formula; space group; system; lab value; functional; remark; electron affinity [eV]
monoclinic KO3I; P2_1/m; (010) facet, 9.6 Å slab; -; SCAN; -; 2.99
HgZn2Te3; Cc; (010) surface, 13.2 Å film; -; PBEsol+D3(BJ); -; 3.89
delafossite AlCuO2; R-3m; (11-20) facet, 10.0 Å slab; -; PBEsol+D3(BJ); -; 3.04
trigonal TeAsCl; P3m1; two-dimensional crystal, 2-layer slab; -; HSE06+D3(BJ); doubtful; 3.36
orthorhombic GaIn2Sc2N5; Immm; (010) facet, 6.8 Å slab; -; DFT (r2SCAN); -; 3.27
tetragonal CdTl2GeSe4; I-42m; (001) facet, 6.7 Å slab; -; hybrid DFT (HSE06); -; 5.20
monoclinic ZrSeTe; C2/m; two-dimensional crystal, 2-layer slab; -; HSE06+D3(BJ); -; 4.94
orthorhombic PbCaO3; Pnma; (001) facet, 5.7 Å slab; -; DFT (r2SCAN); -; 4.16
γ-MnO2; C2/m; (001) surface, 19.6 Å film; MnO2 (β, P42/mnm): electron affinity 5.29 eV (pyrolytic, high vacuum after heat treatment); hybrid DFT (HSE06); not the ground state; 6.85
monoclinic Zn2HgCdTe4; Cm; (010) facet, 8.8 Å slab; -; PBEsol+D3(BJ); -; 3.64
cubic K2RbP; Fm-3m; (110) facet, 8.4 Å slab; -; HISS; -; 2.08
trigonal Ga3N2P; P3m1; (11-20) facet, 10.2 Å slab; -; HSE12; -; 3.92
rhombohedral ZrSrPI; R3m; (11-20) facet, 8.1 Å slab; -; hybrid DFT (HSE06); doubtful; 2.06
cubic BAs; F-43m; (110) surface, 22.0 Å film; -; LAK; -; 4.62
ScTeI; Pmmn; sheet, 3 layers; -; HISS; -; 4.08
LaCoN3; C2/m; (010) surface, 6.0 Å film; -; DFT (r2SCAN); -; 2.43
CuGeSiP3; Cm; (010) surface, 7.5 Å film; -; DFT (r2SCAN); -; 5.14
tetragonal Ga2BAs3; I-4m2; (100) facet, 3.8 Å slab; -; MS-PBEl; -; 3.55
RhAgRb2Cl6; -; (10-10) thin film, around 12 Å in thickness, indices relative to the ordered structure's axes, outermost Rb exchanged for Na; -; HISS; -; 3.64
W4MoS6Te4; Cm; sheet, 2 layers; -; HSE06+D3(BJ); doubtful; 3.34
tetragonal CsBr2; I4/mmm; (110) facet, 13.8 Å slab; -; HISS+SOC; -; 3.02
orthorhombic DySI; Pmmn; two-dimensional crystal, 1-layer; -; rVV10; not the ground state; 6.20
rhombohedral AgYOSe; R-3m; (11-20) facet, 9.9 Å slab; -; r2SCAN+rVV10; -; 3.89
WMoS3Se; Pmn21; sheet, 1 layer; -; HSE06+D3; doubtful; 3.96